{"compound": "cubic diamond (carbon)", "system": "substitutional Cr impurity, charge -1, spin 1/2, about D2d symmetry, nucleus: Cr with 12 C at 1.78 to 2.57 Å, part of the defect and with the most spin", "method": "PBEsol on HSE06 geometries", "remark": "transition-metal guests' couplings missed their lab check; the orbital term is left out, and may be large", "chromium-53 anisotropic hyperfine coupling T (A∥ = a_iso + 2T) [MHz]": -20.9}